Simulation summary

Calculations on gaseous Sn(NH2)2 (name: diamidotin) with binary-encounter-Bethe (BEB) theory on G0W0 levels//ωB97X-D3(BJ) (remark: not checked against measurements) yield a total electron-impact ionization cross section at 70 eV of 10.3 Å², a total electron-impact ionization cross section at 100 eV of 9.80 Å², a total electron-impact ionization cross section at 200 eV of 7.52 Å², a total electron-impact ionization cross section at 500 eV of 4.30 Å² and a total electron-impact ionization cross section at 1000 eV of 2.58 Å².
Calculations on gaseous WOI2 (name: diiodooxotungsten) with binary-encounter-Bethe (BEB) theory on G0W0 levels//ωB97X-D3(BJ) (remark: not checked against measurements) yield a total electron-impact ionization cross section at 70 eV of 17.0 Å², a total electron-impact ionization cross section at 100 eV of 16.0 Å², a total electron-impact ionization cross section at 200 eV of 12.1 Å², a total electron-impact ionization cross section at 500 eV of 6.87 Å² and a total electron-impact ionization cross section at 1000 eV of 4.12 Å².